Computed values

baddeleyite-type hafnia, (0 1 0) face, 7.8 Å thick; HSE06@PBE; computed Eg 3.40 eV; vs expt.: bulk HfO2 (monoclinic, P21/c): band gap 6.0 eV (approximate)
pyrite-type CdS2 (Pa-3), Br on the S site, substitution level 1/16; DFT (LDA); largest local magnetic moment (spin contribution) 0.634 μ_B
CoPtNi2Si4 (Pm), Ga on the Si site (site 2 of 4), with 6.25% gallium; DFT-PBEsol; N(E) within ~0.4 eV of EF 0.298 states/eV per atom
TiMoSi2 (P-6m2); PET-OMat-S (machine-learned potential); atomic volume 15.0 Å³/atom
ordered Sn0.25Si0.75C (P3m1), (11-20) face, 4.8 Å thick; DFT (LDA) (remark: doubtful: it includes the strain energy of another functional's geometry); specific surface energy 2.67 J m-2
AgAl4 (P-6m2), Sn on the Al site (site 3 of 5), substitution level 1/32; DFT-PBEsol; substitution energy E_sub 0.63 eV
M'-type yttrium tantalate, neutral vacancy on the Y sublattice, supercell of 24 atoms; PW91; cell spin magnetic moment 3 μ_B; largest local magnetic moment (spin contribution) 0.533 μ_B
Hg2P3Cl (C2/c), (0 0 1) face, 3.7 Å thick; PBE+D3; electron affinity χ 3.38 eV
AlBSbP (I212121); MACE-MPA-0 (machine-learned potential); formation energy per atom 0.00 eV/atom
SnGe2N4 (Pm), neutral vacancy on the Ge sublattice (site 4 of 4), supercell of 28 atoms; WC; cell spin magnetic moment 4 μ_B; largest local magnetic moment (spin contribution) 0.823 μ_B
In2GaSbAs2 (P3m1), (11-20) face, 4.4 Å thick; DFT-HSE06; electron affinity χ 3.48 eV
ordered Si0.5Ge1.5N2O (P1), C on the N site (site 2 of 4), substitution level 1/12; DFT-PBE; cell spin magnetic moment 1 μ_B; largest local magnetic moment (spin contribution) 0.400 μ_B
CoNiAl2, (110)-oriented film, ca. 10 Å thick, outermost aluminum exchanged for indium; DFT-PBE; N(E) within ~0.2 eV of EF 0.522 states/eV per atom
AlBAs2 (R3m), (11-20) face, 3.7 Å thick; DFT-PBE; VBM depth below vacuum 5.49 eV
BiSbTe3 (R3m), sheet, 2 layers; PBE0@PBE (remark: doubtful); VBM depth below vacuum 5.08 eV
AlGa3Sb4 (P-43m), neutral Al interstitial, 32-atom cell, from the pure elements; DFT-PBE (remark: doubtful); E_form 1.96 eV